We ran SevenNet-l3i5 (machine-learned potential) on a neutral Pb vacancy in a sheet of CdPbTe2 (36-atom cell, chemical potentials of the pure elements) and found that its E_f is -0.06 eV.
We ran PW91 on ZrHfY2O7 in No. 74 (remark: doubtful: it includes the strain energy of another functional's geometry) and found that its formation energy from the elements is -3.62 eV per atom.